First-principles data

Crystal, Space group, Case, Theory, Remark, Result, observed
hexagonal B2 Lu1 Ru3, P6/mmm, "double counting: fixed, kelvin: 600", PBEsol+DMFT at 600 K with a fixed double counting, -, "proportion of states on the magnetic ions at the poorer edge of the DMFT band gap, defined as 0 if the gap is absent or set by a broad band 0.00 %", -
monoclinic ordered Mg0.5Zn0.5MoN2, Pm, -, r²SCAN, -, ΔH_f -0.7 eV/atom, -
monoclinic Lu2 Mo1 O6, C2/c, -, r²SCAN, -, volume per atom 12 Å³ per atom, -
orthorhombic Cr1 Mo2 O6, Pnnm, -, r2SCAN+U, -, theoretical density 5.75 g/cm³; energy relative to competing phases 15 meV/atom; electronic DOS g(E_F) 0.25 per eV per atom, -
tetragonal Fe2 O3, P4_122, -, r2SCAN+U, -, highest magnetic moment on any atom 3.95 μB; net magnetization 0.53 T; energy advantage of parallel spin alignment over the best alternative arrangement -271 meV per magnetic atom, "Fe2 O3 (α, corundum, R-3c): ordered moment = 5 μB (for Fe); Fe2 O3 (γ): saturation magnetisation = 0.52 T (298 K)"
orthorhombic P4 Si3, Pnma, -, r2SCAN+rVV10, -, "calculated smallest direct band-gap energy E_g,dir 1.00 eV", -
BaMg2Sn, P4/nmm, -, r²SCAN, -, volume per atom 31 Å³ per atom, -
monoclinic Au1 O6 V3, Pm, -, r2SCAN+U, the magnetic order is undecided, highest magnetic moment on any atom 1.46 μB; net magnetization 0.20 T; magnitude of the spin polarisation of the Fermi-level density of states 46 %; energy advantage of parallel spin alignment over the best alternative arrangement 0.0 meV per magnetic atom, -